Computed values

Compound  Method  Remark  Result
orthorhombic Rh2O3 (100) with a trigonal SrSb2O6 (10-12) overlayer  r2SCAN+rVV10  -  work of separation 1.63 J/m²; shortest distance across 2.02 Å; interface dipole 0.45 eV
tetragonal AuI (001) with a tetragonal SnO2 (100) overlayer  r2SCAN+rVV10  -  work of separation 0.21 J/m²; shortest distance across 3.01 Å; interface dipole 0.66 eV
Fm-3m VH2(111) on P4/mmm TiAlN2(001) [rock salt (100)]  r2SCAN+rVV10  -  work of separation 2.12 J/m²; shortest distance across 1.84 Å; contact potential 2.90 eV
monoclinic Y2MoO6 (100) with an orthorhombic Ba3GeO (010) overlayer  r2SCAN+rVV10  -  work of separation 1.12 J/m²; shortest distance across 2.30 Å; interface dipole -2.06 eV
cubic SiGe (110) with a cubic AlP (110) overlayer, fit 2  r2SCAN+rVV10  -  work of separation 1.81 J/m²; shortest distance across 2.31 Å; interface dipole -0.28 eV
P-3m1 Sc2C(0001) on P63/mmc WSe2(0001)  r2SCAN+rVV10  this method failed a lab check: work of separation  work of separation 1.87 J/m²
P41212 SiO2(001) on I41/amd ThSiO4(110)  r2SCAN+rVV10  -  work of separation 2.15 J/m²; shortest distance across 1.65 Å; interface dipole 3.37 eV
Al3Sc (111) on orthorhombic perovskite-structured LaInO3 (100)  r2SCAN+rVV10  this method failed its lab check  work of separation 1.95 J/m²; work of adhesion (at most twice the metal's surface energy) 1.95 J/m²; contact angle 73 degrees